Computed values

When HfZrNi2Al2 [Amm2] is calculated with PET-OMat-S (machine-learned potential), the mean atomic volume is 15.8 Å3/atom. We ran GFN1-xTB (tight binding) on AlB₃N₄ [Imm2] (3 GPa) and found that its conduction-band effective mass is 1.17 m_e. When ordered Hf₀.₂₅Ti₀.₇₅N [Cmmm] (under biaxial strain of +2% in the (001) plane, other dimensions fixed) is calculated with PBEsol, the mean nearest-neighbour distance is 2.157 Å, the minimum distance from Hf to its nearest neighbors is 2.199 Å and the largest Hf–ligand distance in the first coordination shell is 2.216 Å. When ordered Cd₀.₂₅Zn₀.₇₅S [P-43m] is calculated with MACE-MPA-0+D3(BJ) (machine-learned potential), the formation energy from the elements is -0.81 eV atom⁻¹. When ordered ReSe₀.₅Te₁.₅ [P3m1] is calculated with rev-vdW-DF2, the mean atomic volume is 24.5 Å3/atom. When Lu₅Cr₂In₄ [Pbam] is calculated with PBE, the magnetization M is 0.62 Bohr magnetons per atom. When W₄CoCu [R-3m] is calculated with PBEsol, the average DOS within approximately ±0.2 eV of the Fermi level is 1.074 states/eV per atom, the near-EF spin polarization is -5.37 % and the highest spin magnetic moment among all atomic sites is 0.662 μB. When ErFe4Al8 [I4/mmm] is calculated with PBE, the mean atomic volume is 14.5 Å3/atom. When Fe₂Pt₃PdNi₂ [Pmm2] (-2.4% strain along [001], no Poisson relaxation) is calculated with PBEsol, the mean nearest-neighbour distance is 2.559 Å, the minimum distance from Pd to its nearest neighbors is 2.574 Å and the largest Pd–ligand distance in the first coordination shell is 2.717 Å. We ran MACE-MPA-0 (machine-learned potential) on ZrSn3O8 [Fmm2] (at 3 GPa) and found that its mean atomic volume is 29.3 Å3/atom. We ran PET-OMAD-S (machine-learned potential) on Cd₈SSe₄Te₃ [P3m1] (under biaxial strain of -1% in the (0001) plane) and found that its mean atomic volume is 29.6 Å3/atom. When AgBiO₂ [P4mm] (4.5 GPa) is calculated with r²SCAN, the mean atomic volume is 14.4 Å3/atom. When BePbSTe [R3m] is calculated with vdW-DF-cx, the computed band gap Eg is 0.00 eV. When TiSi₃O₈ [P3] is calculated with r²SCAN, the ρ is 2.069 g/cm3, the mean nearest-neighbour distance is 1.627 Å, the unit cell dimension a is 5.206 Å, the unit-cell parameter c is 8.894 Å and the mean Ti-site bond distance (CN = 4) is 1.803 Å. When ordered CdS₀.₅Se₀.₅ [P3m1] is calculated with revPBE+D3(BJ), the formation energy from the elements is -0.59 eV atom⁻¹. When Co₃Pd [C2/m] (under biaxial strain of +1.5% in the (001) plane) is calculated with PBEsol, the average DOS within approximately ±0.2 eV of the Fermi level is 1.009 states/eV per atom, the near-EF spin polarization is -71.89 % and the highest spin magnetic moment among all atomic sites is 1.747 μB.